| Formula | Symmetry | Case | Theory | Remark | Result |
|---|---|---|---|---|---|
| Re_W in free-standing monolayer 2H-WSe2 under 4% biaxial tensile strain | - | - | HSE06 | depends on the cell's size; a hybrid suits the metal reservoir poorly; a lower bound, as the guest's own compounds aren't counted; not checked against measurements | formation energy when neutral (W-rich, with Re from hcp Re) 1.34 eV; formation energy when neutral (Se-rich, with Re from hcp Re) -0.46 eV |
| a-Al2O3 (7.2 OH/nm²) | - | S atom (in F2S; bonded to 2 F, and to O of the surface) of reacted SF4 (split into F2OS (with O from the slab, with no bond to the surface), HF (with H from the slab, with no bond to the surface) and F (on Al)), coverage 0.90 per nm² | HSE06 ΔSCF on r2SCAN+rVV10 geometries | not checked against measurements; one small patch, and a learned potential made the glass; the surface is metastable, as it has a lower form; other products may be lower; less sure, as electrons probably drifted into a level that the hole pulls down | core-level S 2p3/2 binding-energy shift (relative to S bonded to 4 F in gaseous SF4) -3.26 eV |
| beta-Si3N4 | P63/m | C on Si's site next to C on Si's site, charge -1, spin 1/2, about C1 symmetry | PBEsol on HSE06 geometries | this charge is never the stable one | net spin on all the C atoms 0.59 electrons; net spin on all the N atoms 0.26 electrons; net spin on all the Si atoms 0.14 electrons |
| ZrO2 (polar orthorhombic Pca2₁) doped with Be on 3.12% of the cation sublattice and charge-balanced by vacancies on 1.56% of O sites | - | stress-free, one quasi-random Zr31BeO63 cell, uniform polarization reversal with the polar and spacer layers swapping roles | r2SCAN+rVV10 | this method missed its lab check; real films switch at far lower fields | intrinsic coercive field from the path's steepest slope (forward) 7.2 MV/cm; intrinsic coercive field from the path's steepest slope (backward) 8.6 MV/cm |